We ran HSE on SSe₂Zn₃ in Cc and found that its calculated band gap Eg is 2.59 eV.
We ran HSE on PtRb₂Te₂ in Immm and found that its calculated band gap Eg is 1.70 eV.
When Cs12MnIr3F28 in Immm is calculated with HSE, the calculated band gap Eg is 2.20 eV.
When LiCaGaN2 in P21/c is calculated with HSE, the calculated band gap Eg is 3.50 eV.
We ran HSE on AuIn₇Se₁₆Te₄ in I4̄ and found that its calculated band gap Eg is 0.47 eV.
We ran G0W0 with spin-orbit coupling on MgN₂Zr in R3̄m and found that its calculated band gap Eg is 2.13 eV.
When N₃ScY₂ in P3̄m1 is calculated with HSE, the calculated band gap Eg is 0.98 eV.
When F₇GeTl₃ in P4/mbm is calculated with HSE, the calculated band gap Eg is 4.67 eV.